Calculated properties

Formula	Symmetry	Method	Optical dielectric constant calculated with r2SCAN
LiY2AgO4	C2	r²SCAN	4.27
AgHgAuI4	I-4	r²SCAN	6.01
O₅P₂	Fdd2	r²SCAN	2.43
YAcBr6	P-6	r²SCAN	4.02
Mg3SnI6Cl2	P-3m1	r²SCAN	4.26
CeCl₆Cs₂	P-3m1	r²SCAN	3.14
La₃NOS₂	C2/m	r²SCAN	5.59
Hf3GeO8	P2	r²SCAN	4.41
CaISbSe₂	C2/m	r²SCAN	7.09
MgAl2Te4	I-42m	r²SCAN	6.39
GeH₃Rb	P2₁/m	r²SCAN	3.29
GePdS₃	C2/m	r²SCAN	5.02